Calculated properties

Cu7Al3 [C2/m], (110) surface, 7.1 Å film by r²SCAN (remark: doubtful: it includes the strain energy of another functional's geometry) => γ_surf 1.7 J m-2